{"formula": "SiO2(101) surface (α-cristobalite) bearing 4.9 OH/nm² as single silanols", "case": "reaction O-AlMe2* + O3 → O-AlMe(OOOMe)* (oxidant's insertion; following O-H* + AlMe3 → O-AlMe2* + CH4; the grafted Al is bonded to one O and one OH of the surface), surface cell area 1.63 nm²", "xc": "RPBE//r²SCAN+rVV10", "remark": "not checked against measurements; the surface has already gained unpaired spins", "adsorption energy before reaction (negative if bound) [eV]": -0.43}
{"formula": "4H-SiC(000-1) with one F on each top C atom", "case": "etch step (*Si)3CF + F(g) → (*Si)2CF2 + *Si• (F• breaking the C-Si back bond, from the C side), surface unit cell of 0.98 nm²", "xc": "RPBE//r²SCAN+rVV10", "remark": "not checked against measurements; on the hexagonally stacked one of this polytype's two terraces", "adsorption energy before reaction (negative if bound) [eV]": -0.12}
{"formula": "Si(100)-2×1 fully terminated by H–Si–Si–H dimers", "case": "reaction Si-H* + AlMeCl2 → Si-AlCl2* + CH4 (ligand exchange on a hydrogen-ended surface), 1.18 nm² surface cell", "xc": "HSE06-D3(BJ)//r²SCAN+rVV10", "remark": "not checked against measurements", "adsorption energy before reaction (negative if bound) [eV]": -0.80, "reaction energy (from the separated reactants to the separated products) [eV]": -0.79, "reaction energy (from the separated reactants to the adsorbed products, before desorption) [eV]": -1.00, "desorption energy of the gaseous product [eV]": 0.21}
{"formula": "OH-terminated α-Al2O3(0001) with a bridging-OH coverage of 15.3 per nm²", "case": "reaction O-AlMe(OiPr)* + O3 → O-AlMe(OCMe2-OOOH)* (oxidant's insertion; following O-H* + AlMe2(OiPr) → O-AlMe(OiPr)* + CH4; the grafted Al is bonded to one O and one OH of the surface), surface cell area 1.37 nm²", "xc": "ωB97M-V//r²SCAN+rVV10", "remark": "not checked against measurements; an electron probably moves on adsorption; its electronic state is in doubt; the surface has already gained unpaired spins", "adsorption energy before reaction (negative if bound) [eV]": -1.17}